compound; symmetry; case; functional; remark; result
InGaZnO4 (amorphous); -; "O atom (bonded to 2 Ga and 2 Zn; to 1 Ga and 2 Zn without the defect; 2.97 Å from the defect) at interstitial H (charge -1; as H on metal; nearest metals Zn at 1.7 Å, Zn at 1.8 Å, Ga at 3.0 Å, Ga at 3.0 Å and Zn at 3.2 Å)"; LAK on r²SCAN geometries; "such values missed their lab check; a learned potential made the glass; usually not the lowest form at this charge"; C_Q (e²qQ/h) of ¹⁷O -3.28 MHz
diamond cubic Si; Fd-3m; Pt on Si's site, charge +1, 1 unpaired electron, no free-carrier scattering, 1e20 defects/cm³; r²SCAN + T-matrix and Boltzmann transport; "this method missed its lab check on dopants that give free carriers; leaves out scattering by the defect's spin or reorientation; rough, as its electronic state depends on the k-points"; "mean defect scattering rate of 1 THz phonons 3.9 ns⁻¹; mean defect scattering rate of 1.5 THz phonons 77 ns⁻¹; mean defect scattering rate of 2 THz phonons 610 ns⁻¹; mean defect scattering rate of 3 THz phonons 290 ns⁻¹; mean defect scattering rate of 4 THz phonons 140 ns⁻¹; mean defect scattering rate of 6 THz phonons 130 ns⁻¹"
O vacancy filled by one H in amorphous In-Ga-Zn oxide, In:Ga:Zn atomic ratio 1:3:6; -; mean across 3 sites, each next to 2 Ga and 2 Zn, Fermi level at the bottom of the conduction band, with respect to ½O2 and ½H2; HSE06; "a learned potential made the glass; not checked against measurements"; formation energy in charge state +1 3.59 eV
amorphous InGaZnO_x (In/Ga/Zn molar ratio 2/1/1); -; "H atom (neighbours Zn at 1.64 Å (which has 2 O), In at 1.89 Å (5 O); nearest O at 2.50 and 2.60 Å; H at 2.25 Å) at an O vacancy holding two H (charge 0; as two H on metals; the missing O was bonded to 1 In, 1 Ga and 1 Zn; nearest metals Zn at 1.5 Å, Ga at 2.0 Å, In at 2.2 Å, Ga at 2.8 Å and Zn at 3.7 Å)"; HSE06 on r²SCAN geometries; "such values missed their lab check, which had only other elements; a learned potential made the glass"; "²H quadrupolar coupling constant (C_Q) 0.049 MHz; η (EFG) 0.71"
amorphous InGaZnO_x (In/Ga/Zn molar ratio 1/3/2); -; O atom (bonded to 1 Ga and 2 Zn at 1.85 to 1.95 Å), pristine, quenched model 1; r2SCAN; "such values missed their lab check; a learned potential made the glass"; "C_Q (e²qQ/h) of ¹⁷O 4.37 MHz; η (EFG) 0.78"
tetragonal Al2Cu; I4/mcm, No. 140; freestanding (110) thin film (t = 0.99 nm), 9 atomic planes, both surfaces truncated at the Al plane 1.35 Å above the next Al plane, ordered array of 4.9 F adatoms per nm² on the upper surface; r2SCAN; -; "optimized spacing between layers 1 and 2, counted from the top surface 1.478 Å; optimized spacing between layers 2 and 3, counted from the top surface 0.616 Å; optimized spacing between layers 3 and 4, counted from the top surface 0.844 Å"
t-HfO2 (001) slab in vacuum (P42/nmc, 4 cation layers); -; indexed with a = 3.6 Å, b = 3.6 Å, c = 5.2 Å, coverage of 2 H2O per 25 Å² on each surface; r²SCAN+rVV10; "not checked against measurements; the film left that phase as it relaxed, and what it became depends on the search"; "effective coordination number (ECoN) of cation layer 1, counted from the surface (average of the two surfaces) 6.6; effective coordination number (ECoN) of cation layer 2, counted from the surface (average of the two surfaces) 6.7"
an adatom of Ti on the S face on free-standing monolayer MoSSe (Janus 2H); -; -; r²SCAN+rVV10; such values missed their lab check; "transition level ε(2+/+) measured from the VBM 0.21 eV; transition level ε(2+/+) measured down from the CBM 1.46 eV; ε(+2/+1) − E_vac -5.67 eV; transition level ε(+/0) measured from the VBM 0.67 eV; transition level ε(+/0) measured down from the CBM 0.99 eV; ε(+1/0) − E_vac -5.21 eV"
first intermediate in the aqueous cleavage of the Si-O bond of SiF3-OAs(OH)2 (a cluster model of arsenic-doped oxide) by HF; -; "3 further explicit waters, etchant at 1 mol/L, associative path; at this point: adduct"; ωB97M-V/SMD//B3LYP-D4; -; "Si–O(leaving group) Wiberg bond index 0.70; partial charge on the central Si from IAO population analysis 2.03 e; net atomic charge of the leaving O from IAO population analysis -0.96 e"
*AlI3 + *ScI3 → *AlI4 + *ScI2 on the mixed Al/Sc-terminated Al3Sc(111) surface; -; -; optB88-vdW//rev-vdW-DF2; this method puts whole depositions too far uphill; reaction energy with each species adsorbed separately 1.63 eV
rutile SnO2; P42/mnm; Al on Sn's site next to a vacancy of O, charge +2, spin 1/2, about Cs symmetry, nucleus: Al with 5 O at 1.79 to 2.03 Å, part of the defect, 2.03 Å from the atom with the most spin; HSE06; -; "²⁷Al nuclear quadrupole coupling constant (NQCC) 9.66 MHz; quadrupole asymmetry parameter 0.55; Voronoi atomic spin population ρ -0.010 electrons; PAW-sphere s spin population of the atom -0.002 electrons; PAW-sphere p spin population of the atom -0.004 electrons; d contribution to the site's PAW-sphere spin magnetisation -0.002 electrons"
gas-phase reaction Pt(CO)3(NH3) → Pt(CO)3 + NH3; -; -; CCSD(T)//PBE0-D3(BJ); not checked against measurements; bond-breaking enthalpy at 298 K 13.5 kJ/mol
(100)-oriented orthorhombic Hf0.5Zr0.5O2 on amorphous SiO2; -; "O atom (bonded to 2 Hf at 2.13 to 2.22 Å and 2 Zr at 2.20 to 2.26 Å; 4.9 Å from the defect's centre; 2.4 Å into the orthorhombic Hf0.5Zr0.5O2 from the interface) at an O vacancy (charge 0; 2.1 Å into the amorphous SiO2 from the interface) in a stack"; r²SCAN ΔSCF on HSE06 geometries; "atoms' shifts narrowly missed their lab check; one small model of the interface; the alloy is an ordered stand-in"; core-level O 1s binding-energy shift (relative to the mean line inside the orthorhombic Hf0.5Zr0.5O2 without the defect) 0.25 eV
alpha-AlF3; R-3c, No. 167; Si interstitial (Si_i); r2SCAN; "a lower state may be missing; the spin is unsure"; number of unpaired electrons (q = +4) 0.0
amorphous InGaZnO_x (In/Ga/Zn molar ratio 1/1/4); -; "In atom (neighbours O at 2.07, 2.12, 2.14, 2.16 and 2.26 Å; nearest metal Zn at 2.99 Å; 2.5 Å from the defect) at an O vacancy holding two H (charge +1; as two H on metals; the missing O was bonded to 2 In and 2 Zn; nearest metals Zn at 2.0 Å, In at 2.0 Å, Zn at 2.2 Å, In at 2.9 Å and Ga at 3.0 Å)"; HSE06 on r²SCAN geometries; "a learned potential made the glass; the structure isn't a minimum in HSE06; this form is never the stable one in HSE06"; "integrated s spin density within the atom's PAW sphere -0.003 electrons; atomic p spin population (PAW sphere) -0.004 electrons; l = 2 spin population in the atom's PAW augmentation sphere 0.001 electrons"
the aqueous cleavage of the Si-Si bond of Si(SiH3)(PH2)(OH)-SiH3 (a cluster model of silicon with phosphorus) by water; -; 3 further explicit waters, in pure water, associative path; ωB97M-V/SMD//B3LYP-D4; this method missed its lab check; "reactant complex (RC) electronic energy relative to infinitely separated reactants -29.7 kJ/mol; electronic energy of the first transition structure (Si–O formation accompanied by 2 H transfers) measured from the reactants at infinite separation 50.4 kJ/mol; adduct-intermediate electronic energy measured from the reactants at infinite separation 41.6 kJ/mol; electronic energy of the second transition state relative to the separated reactants (Si-Si breaks and 2 H transfers) 56.2 kJ/mol; ΔE_el(separated reactants → product complex) -119.7 kJ/mol"
gas-phase dissociative ionization e⁻ + TeCl(SMe) → TeCl + SMe⁺ + 2 e⁻; -; -; PBE0-D3(BJ)//ωB97X-D3(BJ); not checked against measurements; reaction threshold energy from thermochemistry at 0 K 11.36 eV
individual Pt atom on the (111) surface of Pd; -; -; transition-state theory on RPBE with PBEsol's prefactor; "the same calculation in r2SCAN+rVV10 missed its lab check on barriers; the slab's magnetism may be an artefact"; "rate constant k_hop(25 °C) per path, easiest direction 9.3e+09 s⁻¹; rate constant k_hop(100 °C) per path, easiest direction 2.7e+10 s⁻¹; rate constant k_hop(250 °C) per path, easiest direction 9e+10 s⁻¹"
F on O's site in amorphous In-Ga oxide (In:Ga = 1:1); -; at an O site originally bonded to Ga at 1.83 Å, In at 2.11 Å, In at 2.16 Å; HSE06; "a learned potential made the glass; not checked against measurements; one site in one model; includes a lasting rearrangement of the glass"; transition level ε(+/−) measured down from the CBM -0.52 eV
clean silicon (001) 2×1 surface under an equibiaxial in-plane strain of +1.5%; -; reaction N (adatom) + Si (top layer) → N (top layer) + Si (adatom) (an adatom's exchange into the top layer), surface supercell of 2.44 nm²; HSE06-D3(BJ)//r²SCAN+rVV10; "not checked against measurements; its electronic state is in doubt"; "forward reaction barrier, E_a,fwd 1.21 eV; reverse barrier height with respect to an intermediate 0.90 eV"
the gas-phase dissociative electron attachment e⁻ + SiH2F(NsBu2) → SiH2F⁻ + NsBu2; -; -; PBE0-D3(BJ)//ωB97X-D3(BJ); not checked against measurements; reaction threshold energy from thermochemistry at 0 K 2.58 eV
isolated neutral Al–Cd atom pair; -; lowest-energy state found, separate α and β spatial orbitals; scalar-relativistic r²SCAN; -; "⟨S^2⟩ at 1.1 Å separation 3.76; ⟨S^2⟩ at 1.2 Å separation 3.76; ⟨S^2⟩ at 1.3 Å separation 3.76; ⟨S^2⟩ at 1.4 Å separation 3.76; ⟨S^2⟩ at 1.5 Å separation 3.76; ⟨S^2⟩ at 1.6 Å separation 0.76"
the reaction W(CH3)6* + H* → W(CH3)5* + CH4* on Si-terminated tetragonal WSi2(112); -; -; harmonic transition-state theory on r²SCAN+rVV10//rev-vdW-DF2; the same calculation in rev-vdW-DF2 missed its lab check on barriers; "200 °C forward rate constant per site at unit coverages, log10(k/s⁻¹) 0.7; 300 °C forward rate constant per site at unit coverages, log10(k/s⁻¹) 2.7; 400 °C forward rate constant per site at unit coverages, log10(k/s⁻¹) 4.0; log10 of the reverse reaction rate per site in s⁻¹ at unit coverages and 300 °C -8.2"
initially unpassivated nickel (110) surface with hydrogen adsorbed to an areal density of 17.7 atoms/nm²; -; reaction 1/2 H2(g) → H(surface), cell area 0.68 nm²; r²SCAN+rVV10; "this method missed its lab check; its electronic state is in doubt"; "ΔE_r averaged over coverage from 0 to this value -0.48 eV; avg. reaction energy, initial coverage 11.8 nm⁻², final coverage as stated -0.43 eV"